crystal; space group; case; functional; remark; result
dissociative electron ionisation of an isolated GeOBr₂ molecule giving neutral GeBr₂, O⁺ and 2 outgoing electrons; -; -; B2GP-PLYP-D3(BJ)//ωB97X-D3(BJ); not checked against measurements; thermochemical threshold energy at 0 K 17.08 eV
gaseous Zr(NH2)2(NMe2); -; name: diamido(dimethylamido)zirconium; CCSD(T)//ωB97X-D3(BJ); not checked against measurements; "vertical ionization energy 5.61 eV; adiabatic ionization energy 5.57 eV; adiabatic electron affinity 0.31 eV; anion vertical detachment energy 0.51 eV"
Cl-terminated Si(100)-(2×1) (one Cl per dimer atom); -; "C atom (in CH3; bonded to 3 H, and to Si of the surface) of reacted HfCp2Me2 (split into C11H13ClHf (with Cl from the slab, with no bond to the surface) and CH3 (on Si)), coverage 0.85 per nm²"; r2SCAN ΔSCF on r2SCAN+rVV10 geometries; "not checked against measurements; other products may be lower"; "core-level C 1s binding-energy shift (relative to C bonded to 3 H and Hf in gaseous HfCp2Me2) 0.62 eV; initial-state part of the C 1s shift (relative to C bonded to 3 H and Hf in gaseous HfCp2Me2) 2.11 eV; final-state (screening) part of the C 1s shift (relative to C bonded to 3 H and Hf in gaseous HfCp2Me2) -1.49 eV"
monoclinic Ga₂O₃; -; Ce dopant on a Ga site, on the 4i site with 6 O neighbours at a mean 2.00 Å; HSE06; not checked against measurements; emission width at 300 K (hole capture at charge 0) 0.70 eV
gas-phase reaction MoOF4 + cyclo[OSiH2OSiH2OSiH2OSiH2] → MoO(OSiH2OSiH2OSiH2OSiH2F)F3; -; "second reactant: a molecular model of a siloxane ring of four Si; surface modeled: silica"; transition-state theory with Eckart tunneling on PW6B95-D3(BJ)//ωB97X-D3(BJ) (ωB97X-V for some structures); not checked against measurements; "log10 of the rate constant in cm³ molecule⁻¹ s⁻¹ (100 °C, high-pressure limit) -17.8; log10 of the rate constant in cm³ molecule⁻¹ s⁻¹ (200 °C, high-pressure limit) -17.2; log10 of the rate constant in cm³ molecule⁻¹ s⁻¹ (300 °C, high-pressure limit) -16.8; log10 of the rate constant in cm³ molecule⁻¹ s⁻¹ (400 °C, high-pressure limit) -16.5"
amorphous InGaZnO4 (cooled at 270 K/ps); -; "O atom (bonded to 1 In, 1 Ga and 2 Zn; to 1 In, 1 Ga and 1 Zn without the defect; 3.09 Å from the defect) at interstitial H (charge -1; as H on metal; nearest metals Ga at 1.6 Å, Ga at 2.0 Å, In at 2.6 Å, Zn at 3.5 Å and Zn at 3.5 Å)"; r2SCAN; "not checked against measurements; a learned potential made the glass; usually not the lowest form at this charge; without the cell's charged background, about 0.2 eV higher per unit of positive charge; with the core hole its sign may differ"; "initial-state O 1s binding-energy shift (relative to its element's mean in the defect-free film) 0.09 eV; initial-state O 1s binding-energy shift (relative to the same atom without the defect) 0.42 eV"
Ir₆Sn₅B₂; P6̄2m; r2SCAN structure; r2SCAN + Boltzmann transport with a constant mean free path; not checked against measurements; "transverse orbital magnetoresistance Δρ/ρ (averaged over three axes, with field times mean free path at 100 T nm) 3.5 %; transverse orbital magnetoresistance Δρ/ρ (averaged over three axes, with field times mean free path at 1000 T nm) 99 %; longitudinal orbital magnetoresistance Δρ/ρ (averaged over three axes, with field times mean free path at 100 T nm) 2.0 %; longitudinal orbital magnetoresistance Δρ/ρ (averaged over three axes, with field times mean free path at 1000 T nm) 32 %"
Cu monovacancy on the mixed Al–Cu termination of C2/m CuAl(201̄); -; ideal cut, cell with β = 125°; r2SCAN + transition-state theory with r2SCAN vibrations; "this method missed its lab check on pure metals' adatoms; a lower path may exist; a lower form of the defect may exist; another, rearranged cut of this plane is lower; this ideal face wouldn't be stable in equilibrium"; "log10 of the defect's own diffusion coefficient in cm²/s at 300 °C (across [0-10]) -13.1; log10 of the surface mass-transport diffusivity δD in cm³/s at 100 °C (across [0-10], stoichiometric crystal) -31.3; log10 of the surface mass-transport diffusivity δD in cm³/s at 300 °C (across [0-10], stoichiometric crystal) -23.0; log10 of the surface mass-transport diffusivity δD in cm³/s at 400 °C (across [0-10], stoichiometric crystal) -20.7"
adsorbed MoCl₅ on clean CoSi₂(111) with a Si–Co–Si triple layer as the outermost layer; -; coverage 0.91 per nm², reacted: split into MoCl3 (on Co and Si), Cl (on Co and Si) and Cl (on Si), 2 Mo-Cl bonds opened; rev-vdW-DF2; "not checked against measurements; other products may be lower"; reactive adsorption energy from the gas (negative if exothermic) -4.64 eV
cristobalite-like GeSe₂; I4̄2d; N dopant on a Se site; DD-RSH-CAM; "a lower state may be missing; this method missed its lab check on levels"; emission width at 300 K (electron capture at charge 0) 0.44 eV
indium zinc oxide (amorphous, 1 In per 2 Zn); -; "O atom (bonded to 2 In and 1 Zn; 3.66 Å from the defect) at an O vacancy holding two H (charge 0; as two H on metals; the missing O was bonded to 4 In; nearest metals In at 2.3 Å, In at 2.6 Å, In at 2.6 Å, In at 2.8 Å and Zn at 3.0 Å)"; r2SCAN; "such values missed their lab check; a learned potential made the glass"; "quadrupole coupling C_Q of ¹⁷O 3.58 MHz; field-gradient asymmetry η 0.11"
P21/c-ZrO₂; -; clamped to the polar phase's (111) plane at -3% biaxial strain, in its own lowest orientation; HSE06 on r2SCAN+rVV10 geometries; not checked against measurements; calculated band gap 5.53 eV
Cl at the Cu(111)/α-quartz SiO₂(0001) coincidence interface with O-terminated SiO₂; -; substituting for Cu 0.2 Å from the interface plane, one solute atom per 0.66 nm², matched at 4:1 surface cells, rotated by 0°, SiO2 strained by 2.8% and 2.8%; r2SCAN; "not checked against measurements; an idealized interface, with no sites tried inside the SiO2; the solute relaxes over 1 Å off that site"; segregation energy from a substitutional site in bulk Cu (negative if bound) -1.61 eV
the gas-phase reaction As(OEt)3 + HF → AsF(OEt)2 + EtOH; -; -; CCSD(T)//PBE0-D3(BJ); "not checked against measurements; the barrier from the reactants' complex may be much higher"; activation enthalpy at 298 K (one step, from separated reactants) 57.6 kJ/mol
In-doped antipolar orthorhombic Pbca HfO₂ with 12.5% In on the cation sites and 3.12% charge-compensating O vacancies on the O sites; -; stress-free, one quasi-random Hf28In4O62 cell; PBEsol; not checked against measurements; "shortest edge of the pseudocubic cell 5.033 Å; middle edge of the pseudocubic cell 5.048 Å; longest edge of the pseudocubic cell 5.230 Å"
uncovered (0001) face of cobalt; -; "surface Co atom (bonded to 9 Co, and to S of the adsorbate; 0.1 Å above the adsorbate-free surface's top heavy atom) beside reacted H2S (split into S (on Co) and 2 × H (on Co)), coverage 1.19 per nm²"; RPBE ΔSCF on r2SCAN+rVV10 geometries; "other products may be lower; about the mean of a spin-split line"; core-level Co 2p3/2 binding-energy shift (relative to the substrate's own line) -0.04 eV
gas-phase DEA channel GeF(OH)₂ + e⁻ → GeF(OH) + OH⁻; -; -; B2GP-PLYP-D3(BJ)//ωB97X-D3(BJ); not checked against measurements; thermochemical threshold energy at 0 K 0.24 eV
amorphous indium gallium oxide (1:5 In:Ga) with one O replaced by N; -; at an O site originally bonded to Ga at 1.83 Å, Ga at 1.95 Å, Ga at 1.95 Å, Fermi level at the conduction band minimum, against ½N2 and ½O2; r2SCAN; "a learned potential made the glass; not checked against measurements, and a related check on crystals missed; a single hole may be bound too weakly; one site in one model"; formation energy (charge 0) 4.50 eV
diffusion of the Sc self-interstitial along the coincidence interface of Al3Sc(111) with Ti-terminated TiN(111); -; matched at 1:4 surface cells, rotated by 0°, TiN strained by -3.4% and -3.4%; r2SCAN; "this method missed its lab check; an idealized interface; a path might leave an antisite behind; may depend on the cell's width; the defect's lowest form includes an antisite, and might come apart"; "migration barrier in the easiest direction minus the bulk's 0.12 eV; migration barrier in the easiest direction minus the bulk's, plus the segregation energy -0.35 eV"
the gas-phase dissociative electron attachment e⁻ + CFBr → CBr + F⁻; -; -; r2SCAN-D4//ωB97X-D3(BJ); not checked against measurements; thermochemical threshold energy at 0 K 1.71 eV
an O vacancy in amorphous Ga-Zn oxide (Ga:Zn = 2:1); -; mean over sites, Fermi level at the conduction band minimum, against ½O2; HSE06; "a learned potential made the glass; not checked against measurements"; "formation energy (charge +2) 4.80 eV; formation energy (charge 0) 3.83 eV"
the second transition state in the aqueous cleavage of the Si-H bond of SiH2F-H by water; -; "3 further explicit waters, in pure water, associative path; at this point: 2 H transfers"; B3LYP-D4/C-PCM; -; "Si-H distance (bond to the leaving group) 1.488 Å; magnitude of the imaginary frequency 358 cm-1"
loss of one Br atom from adsorbed SiBrCl to the surface, forming SiCl* and Br*, on Si-terminated TaSi₂(101̄2); -; -; harmonic transition-state theory on optB88-vdW//rev-vdW-DF2; the same calculation in rev-vdW-DF2 missed its lab check on barriers; "log10 of the forward rate constant in s⁻¹ (200 °C) 10.7; log10 of the forward rate constant in s⁻¹ (300 °C) 11.1; log10 of the forward rate constant in s⁻¹ (400 °C) 11.3; log10 of the backward rate constant in s⁻¹ (300 °C, per site at unit coverages) 5.1"
Al₃Y; P6₃/mmc; aluminum-on-yttrium-site plus yttrium monovacancy pair; r2SCAN; this method missed its lab check on diffusion in compounds; "migration barrier (in the basal plane) 3.32 eV; activation energy of diffusion, formation plus migration (in the basal plane, stoichiometric crystal at 300 °C) 6.51 eV; migration barrier (along c) 3.21 eV; activation energy of diffusion, formation plus migration (along c, stoichiometric crystal at 300 °C) 6.40 eV"
oxygen vacancy in amorphous In–Zn–O (In:Zn = 1:3); -; 153-atom sample no. 2; HISS + transition-state theory with r2SCAN prefactors; "a learned potential made the glass; not checked against measurements; the highest saddle's energy is only estimated"; "activation energy of the defect's diffusivity (charge +2, 100 to 400 °C) 1.81 eV; log10 of the diffusivity's Arrhenius prefactor in cm²/s (charge +2, 100 to 400 °C) -1.2"
4H-SiC; P63mc; Ti on Si's site, 4H polytype, quasi-cubic (k) Si site, neutral; PBEsol; from a small supercell, whose images affect the defect strongly; "distance from Ti to C (the 3 nearest C) 1.99 Å; stretching force constant between Ti and C (the 3 nearest C) 12.1 eV/Å²; distance from Ti to C (the 4th nearest C) 2.02 Å; stretching force constant between Ti and C (the 4th nearest C) 10.7 eV/Å²"
loss of one F atom from adsorbed TaF₄ to the surface, forming TaF₃* and F*, on Al-terminated Al₃Ta(110); -; -; r2SCAN+rVV10//rev-vdW-DF2; this method puts whole depositions too far uphill; reaction energy (each species adsorbed separately) 0.38 eV
breakdown of RuO₃(OH) already adsorbed on ruthenium (101̄1) into RuO₃* and OH*; -; -; rev-vdW-DF2; "this method missed its lab check; a bond is so stretched that an adsorbate may be little more than its pieces"; activation barrier from the adsorbed reactant 0.44 eV
additional cobalt atom in the amorphous HfO₂ matrix; -; charge +1, mean over cells' lowest sites; r2SCAN; a learned potential made the glass; "Bader charge of Co 0.82 e; net spin moment 2 μB"
gas-phase fragmentation of the GeH₂(CO)⁻ anion to GeH(CO)⁻ and atomic hydrogen; -; -; ωB97M-V//ωB97X-D3(BJ); not checked against measurements; dissociation energy at 0 K 2.06 eV
YCuAl; P6̄2m; r2SCAN structure; HSE06 + Boltzmann transport with a constant mean free path; the same calculation in r2SCAN missed its lab check; "apparent carrier density from the size of the mean Hall coefficient at 295 K 5.26 ×10²² cm⁻³; Hall mobility at 295 K per nm of mean free path 0.803 cm²/(V s)"
Zr₃Rh₅; Cmcm; r2SCAN structure, axes b < c < a; HSE06; -; ballistic conductance per area (across the (111) plane) 0.286 ×10¹⁵ S/m²